Computed values

| crystal | symmetry | method | mean atomic volume [Å^3/atom] |
|---|---|---|---|
| TiTcO4 | I41md, No. 109 | DFT-r2SCAN | 10.8 |